First-principles data

Within PBEsol+DMFT, VMn3Ag3S8 in R-3m, #166 ((0001) in-plane biaxial strain of +1.5%) is found to have a highest long-lived on-site d-electron moment in the paramagnetic (PM) phase of 3.605 Bohr magnetons and a largest unscreened (instantaneous) d-shell local moment of 3.780 Bohr magnetons.
Al2PtCo in P1, #1 was studied in PBEsol+DMFT, where its highest long-lived on-site d-electron moment in the paramagnetic (PM) phase equals 0.441 Bohr magnetons, its largest unscreened (instantaneous) d-shell local moment equals 1.395 Bohr magnetons and its mass enhancement m*/m equals 1.522.